{"formula": "HfRuSi", "sg": "P-62m", "case": "r2SCAN structure", "xc": "r2SCAN + Boltzmann transport with a constant mean free path", "remark": "this method missed its lab check; so anisotropic that a polycrystal's value can lie far from the mean", "nH(295 K) from the magnitude of the mean Hall coefficient [×10²² cm⁻³]": 1.37, "Hall mobility μH at 295 K per nanometer of mean free path [cm²/Vs]": 2.97}
{"formula": "elementary step RhCl(CO)* → RhCl* + CO* on Rh(111) at an N precoverage of 6.0 nm⁻²", "case": "lateral cell area: 1.01 nm²", "xc": "optB88-vdW//rev-vdW-DF2", "remark": "this method puts whole depositions too far uphill; the layer has a lower arrangement that the search missed", "surface reaction energy ΔE, each adsorbate in its own cell [eV]": -0.04}